Computed values

As_Si defect coordinated to 2 Ge and 2 Si at site 1 in plane 3 of Si0.5Ge0.5/a-Ti0.50(Si,Ge)0.50 junction sample 1
functional: HSE06+SOC
segregation energy E_seg from the bulk: -0.59 eV
electron barrier height shift: -0.644 eV

B-for-Si substitution at plane 2, site 1 (4-fold coordinated by Si) in a-Ti0.50Si0.50-on-Si contact sample 23
functional: HSE06+SOC
segregation energy E_seg from the bulk: -0.88 eV
electron barrier height shift: 0.230 eV

gallium in place of germanium at site 6, coordinated to 7 Ti and 2 Si, inside the amorphous Ti0.62(Si,Ge)0.38 layer contacting the Si0.5Ge0.5 substrate (sample 4)
functional: HSE06+SOC
segregation energy E_seg from the bulk: -0.42 eV
electron barrier height shift: -0.02 eV

a Σ5(310) grain boundary in Rh with B in hole 1
functional: PET-MAD (a learned potential, grain ang: 20, relaxed ang: 14)
ΔE_seg per defect: -1.09 eV
excess volume: 0.497 Å

H hopping along Si⁰-Si³⁺-O at a Si(001)/SiO2 interface, model B (entry 54: Si-Si 2.34 Å, Si-O-Si 153°)
functional: PET-MAD (a learned potential)
migration barrier: 1.20 eV

Cu Σ9(114) GB (structure 2) + S_i (site 2)
functional: r²SCAN (VASP, on a learned potential's structure, cutoff ev: 450, mesh ang: 32)
ΔE_seg per defect: -0.16 eV

adsorbed oxygen on a single-layer Tc skin on Au(111)
functional: the mean of r²SCAN and BEEF-vdW
O adsorption energy at 1/4 ML coverage: -4.20 eV
ΔE_ads(O, 1/4 → 1/2 ML): -4.23 eV
differential adsorption energy of oxygen on going from 1/2 to 1 monolayer: -3.21 eV
work-function change Δφ at 1/4 monolayer: -0.28 eV
out-of-plane O vibration frequency at 1/4 monolayer: 393 cm-1
energy to exchange the top two layers with adsorbed oxygen: 1.4 eV per atom

O2 on O-covered Rh(111) (θO = 1/4 ML) at a strain of -2%
functional: HSE06 (VASP)
Ea for O2 dissociation: 0.05 eV
energy of dissociative adsorption of O2: -2.17 eV
WF before O2 adsorption: 5.96 eV